Calculated properties

Cs2ZrO2F2 [I4/mmm]; r2SCAN+rVV10; total magnetic moment per atom 0.0 μ_B/atom
LaAuGeH [P-3m1, #164]; phonons alone in r2SCAN, at 300 K; r2SCAN electron mean free path at 300 K 4.4 nm
BaCd2Pb2 [I4/mmm, #139], wavelength: 532, thickness: 10; PBEsol, from the optical spectrum; Drude plasma frequency 5.56 eV
Cd2B2O5 [P-1]; r2SCAN, of the electrons alone, at long wavelengths; refractive index 1.800; birefringence 0.108
NaGaSn [P-6m2, #187]; r²SCAN; total magnetic moment per atom 0.0 μ_B/atom
TiGe [Cmcm]; r²SCAN; formation energy per atom -0.6 eV per atom
K2Ga2As2O7 [P-3m1, #164], gap: G0W0; the Bethe-Salpeter equation (on r2SCAN's bands, from G0W0's gap); theoretical excitation energy of the lowest bright exciton (using the G0W0 quasiparticle gap) 5.59 eV
CdGaPS [Pmn21]; r²SCAN; average electron effective mass 0.15 m₀
thorium digermanide [Cmmm, #65]; r²SCAN; density 8.88 g/cm^3; energy relative to the most stable decomposition products -50 meV/atom; cohesive energy per atom 5.24 eV per atom; DOS at the Fermi level 0.32 per eV per atom; vs expt.: ThGe2 (ZrSi2 type, Cmcm): density 8.66 g/cm³ (X-ray)
YMgInTe3 [R3m, #160]; GGA-PBE; volume 35 Å³ per atom
SrYCuAs2 [R3m, #160]; r²SCAN; total magnetic moment per atom 0.0 μ_B/atom
PbBi2Te2 [P-3m1, #164]; r2SCAN+rVV10; total magnetic moment per atom 0.0 μ_B/atom